Task: estimate the GGA-PBE result for Co3NiAl4 intermetallic in #146 (under uniaxial strain of -0.5% in the [11-20] direction).
Answer: density of states within about 0.2 eV of the Fermi level 0.764 states/eV per atom, energy relative to the unstrained cell 0.187 meV/atom and uniaxial stress, positive in tension -0.855 GPa